Formula, Case, Theory, Remark, Thermochemical onset at 0 K [eV]
the gas-phase dissociative electron attachment e⁻ + TaCl(OH) → TaCl + OH⁻, -, B2GP-PLYP-D3(BJ)//ωB97X-D3(BJ), "not checked against measurements; includes a large, rough spin-orbit shift; a ground state's spin is unsure; spin-contaminated", 3.94
the gas-phase dissociative ionization e⁻ + Si2HCl5 → Si(SiCl3)Cl2 + H⁺ + 2 e⁻, parent molecule: pentachlorodisilane, ωB97M-V//ωB97X-D3(BJ), not checked against measurements, 17.20
gas-phase dissociative ionization e⁻ + TaCl5(NCMe) → TaCl4(NCMe) + Cl⁺ + 2 e⁻, NCMe: acetonitrile, ωB97M-V//ωB97X-D3(BJ), not checked against measurements, 16.47
gas-phase dissociative ionization e⁻ + CuCp(py) → Cu(py) + Cp⁺ + 2 e⁻, py: pyridine, PBE0-D3(BJ)//ωB97X-D3(BJ), not checked against measurements, 11.44
dissociative attachment process e + OsI3 → I + OsI2⁻ in the gas phase, -, CCSD(T)//ωB97X-D3(BJ), not checked against measurements, -0.84
the gas-phase dissociative electron attachment e⁻ + GaBrI → GaI + Br⁻, -, r2SCAN-D4//ωB97X-D3(BJ), not checked against measurements, -1.42
the gas-phase dissociative electron attachment e⁻ + Nb(NMe2) → Nb + NMe2⁻, -, B2GP-PLYP-D3(BJ)//ωB97X-D3(BJ), not checked against measurements, 3.12
electron-induced heterolytic cleavage RuHCl3 → RuCl3⁺ + H⁻ in the gas phase, -, PBE0-D3(BJ)//ωB97X-D3(BJ), not checked against measurements; a ground state's spin is unsure, 11.12
the gas-phase dissociative electron attachment e⁻ + SiH2(NSi2H6) → SiH2 + NSi2H6⁻, -, CCSD(T)//ωB97X-D3(BJ), not checked against measurements, 0.71
gas-phase EI fragmentation pathway SnO(OH) + e⁻ → Sn(OH) + O⁺ + 2e⁻, -, ωB97M-V//ωB97X-D3(BJ), not checked against measurements, 17.33
gas-phase dissociative ionization e⁻ + SiCl4(PMe3) → SiCl4⁺ + PMe3 + 2 e⁻, -, PBE0-D3(BJ)//ωB97X-D3(BJ), not checked against measurements, 11.53
gas-phase dissociative ionization e⁻ + SMe → H2CS + H⁺ + 2 e⁻, parent molecule: methanethiyl radical, CCSD(T)//ωB97X-D3(BJ), not checked against measurements, 15.77
dissociative attachment process e + NHBr → Br + NH⁻ in the gas phase, -, r2SCAN-D4//ωB97X-D3(BJ), not checked against measurements, 1.99
the gas-phase dissociative electron attachment e⁻ + RuO2(OH)2 → RuO(OH)2 + O⁻, -, PBE0-D3(BJ)//ωB97X-D3(BJ), not checked against measurements; a ground state's spin is unsure, 2.58
electron-attachment-induced ligand dissociation of gaseous GeH2(thf) into GeH2⁻ and THF, thf: tetrahydrofuran, B2GP-PLYP-D3(BJ)//ωB97X-D3(BJ), not checked against measurements, -0.21
electron-impact ion-pair formation from gas-phase Lu(OH) giving Lu⁺ + OH⁻, -, CCSD(T)//ωB97X-D3(BJ), not checked against measurements, 9.49
electron-induced heterolytic cleavage CHFClI → CHFCl⁺ + I⁻ in the gas phase, -, r2SCAN-D4//ωB97X-D3(BJ), not checked against measurements, 7.45
the gas-phase dissociative ionization e⁻ + SiMe2(OMe)2 → SiMe2(OMe) + OCH3⁺ (rearranged) + 2 e⁻, -, B2GP-PLYP-D3(BJ)//ωB97X-D3(BJ), not checked against measurements, 12.35
gas-phase dissociative ionization e⁻ + CuCp(OH) → Cu(OH) + Cp⁺ + 2 e⁻, -, r2SCAN-D4//ωB97X-D3(BJ), not checked against measurements; the double hybrid and the other functionals disagree, 10.68
dissociative attachment process e + CHCl2I → Cl + CHClI⁻ in the gas phase, -, CCSD(T)//ωB97X-D3(BJ), not checked against measurements, 1.41
electron-induced heterolytic cleavage AlHBr → AlBr⁺ + H⁻ in the gas phase, -, B2GP-PLYP-D3(BJ)//ωB97X-D3(BJ), not checked against measurements, 9.92
the gas-phase dissociative electron attachment e⁻ + Mo(NtBu)2(NMe2)2 → Mo(NtBu)(NMe2)2⁻ + NtBu, -, PBE0-D3(BJ)//ωB97X-D3(BJ), not checked against measurements, 4.27
gas-phase dissociative electron attachment e⁻ + Ta(tBu)F4 → TaF4 + tBu⁻, -, B2GP-PLYP-D3(BJ)//ωB97X-D3(BJ), not checked against measurements, 2.89
CH3 + I⁻ channel of DEA to gaseous CH3I, -, r2SCAN-D4//ωB97X-D3(BJ), not checked against measurements, -0.79